PbTi4SiN2 (P-6m2, #187); r²SCAN; volume 13.7 Å³ per atom
InSbTe2 (P4/mmm, #123); r²SCAN; bulk modulus 49 GPa